* α-bismuth ferrite, As at the Fe position (As_Fe), site fraction 1/8: DFT-LDA theoretical gap between filled and empty levels 0.029 eV
* Cs₃IrF₆ (C2/m, No. 12), neutral native F interstitial (Fᵢ), simulation box of 30 atoms: DFT (r2SCAN) largest shift of a host atom 0.544 Å
* Y₈C₃NS₄ (R-3m, No. 166), neutral native Y interstitial (Yᵢ), 32-site supercell, all Δμ = 0 relative to the elemental phases: mBEEF (remark: doubtful: it includes the strain energy of another functional's geometry) formation energy 6.60 eV
* CaMgTi₂O₆ (R3, No. 146), neutral Ca vacancy (V_Ca), simulation box of 40 atoms: SCAN net spin moment of the cell 2 μB, largest spin moment on one atom 0.494 μB
* Y₃Co(001) surface (Pnma, No. 62), 9.3 Å thick layer: DFT (r2SCAN) work function 3.36 eV
* Sr₂RuPt₃Ge₄ (P-4m2, No. 115), Ag at the Pt position (Ag_Pt) (4-fold site), site fraction 1/9: r2SCAN+rVV10 density of states within about 0.4 eV of the Fermi level 0.424 states/eV per atom
* Cd₂HgSSe₂ (P3m1, No. 156), Te at the Se position (Te_Se) (next to 1 Cd and 3 Hg), site fraction 1/8: PET-OMat-S (machine-learned potential) substitution energy 0.28 eV
* Ti₃Ta₂Ru₄Co(110) surface (P4mm, No. 99), 8.6 Å thick layer: hybrid DFT (HSE06) theoretical band gap 0.00 eV